When chlorine migration along a Σ5 [001](310) symmetric tilt grain boundary of bcc-Mo is calculated with RPBE (remark: the same calculation in r2SCAN missed its lab check), the E_m of the Cl interstitial/interstitialcy along [001] is 0.87 eV and the E_m of the Cl interstitial/interstitialcy along [1-30] is 0.87 eV.